Simulation summary

amorphous Ga-Zn oxide (Ga:Zn = 2:1), Ga atom (bonded to 4 O; 3.21 Å from the defect) at an O vacancy holding one H (charge -1; as H on metal; the missing O was bonded to 2 Ga and 1 Zn; nearest metals Ga at 1.4 Å, Zn at 1.8 Å, Ga at 2.2 Å, Ga at 3.1 Å and Ga at 3.2 Å) by r2SCAN (remark: such values missed their lab check; a learned potential made the glass; metals trap two of the electrons) -> quadrupole coupling C_Q of ⁷¹Ga -14.7 MHz, field-gradient asymmetry η 0.58
Si (elemental silicon) [P63/mmc, no. 194], hexagonal-diamond structure, in tension along [0001], other stresses relaxed by r2SCAN -> strain energy (at 15% tensile strain) 235.2 meV/atom, strain energy (at 17.5% tensile strain) 300.2 meV/atom, strain energy (at 20% tensile strain) 365.4 meV/atom, strain energy (at 22.5% tensile strain) 428.7 meV/atom
adsorbate-free Co(0001), surface Co atom (bonded to 9 Co, and to Cl of the adsorbate; 0.1 Å above the adsorbate-free surface's top heavy atom; one of 4 alike) beside intact adsorbed WCl5, coverage 1.19 per nm² by RPBE ΔSCF on r²SCAN+rVV10 geometries (remark: its lab check passed, but had no case like this; about the mean of a spin-split line) -> core-level Co 2p3/2 binding-energy shift (relative to the substrate's own line) -0.24 eV
AlCl2I* → AlCl2* + I* on Al/Cu-terminated η2-CuAl(001) (axes b < c < a) by harmonic transition-state theory on r²SCAN+rVV10//rev-vdW-DF2 (remark: the same calculation in rev-vdW-DF2 missed its lab check on barriers) -> log10 of the forward rate constant in s⁻¹ (200 °C) 8.3, log10 of the forward rate constant in s⁻¹ (300 °C) 9.1, log10 of the forward rate constant in s⁻¹ (400 °C) 9.7, log10 of the backward rate constant in s⁻¹ (300 °C, per site at unit coverages) 9.5, log10 of the reaction probability per collision from the gas (300 °C) 0.0
alpha-quartz germanium(IV) oxide [P3121, no. 152], Al_Ge center, net spin 2 μB at charge +1 and 1 μB at charge 0, in a metastable form at charge +1 by r2SCAN (remark: one charge would lose its carrier to a band; from an extrapolated curve; such values missed their lab check) -> relaxation energy (charge +1, from the geometry of charge 0) 0.39 eV, Huang Rhys factor (charge +1, from the geometry of charge 0) 8.6
RuAl (ruthenium monoaluminide) [Pm-3m, no. 221], randomly distributed substitutional Nb on Al sites, 6.1 per 100 lattice sites, or 12% of the Al sites by PBEsol -> density 8.36 g/cm³, volume change from the perfect crystal with as many sites (uncertain by 0.5 points or more) 2.5 %
PtAl [P213, no. 198], substrate-free layer, 3.9 nm thick, parallel to the (100) plane, 32 atomic layers, both faces Al/Pt-terminated and cut 0.92 Å above the next Al/Pt layer, 300 K, current along the more conductive in-plane <100> axis, by projection on atomic spheres by r2SCAN -> share of the ballistic conductance (layer 31 from the top, Al/Pt) 6.9 %, share of the ballistic conductance (layer 32 from the top, Al/Pt) 6.5 %
outward O diffusion at Ru(10-11), 1.5 O atoms/nm², from its most stable site 2.15 to 4.3 Å deep to that up to 2.15 Å deep by RPBE on rescaled rev-vdW-DF2 geometries (remark: the same calculation in rev-vdW-DF2 missed its lab check) -> overall barrier (without zero-point energy) 1.30 eV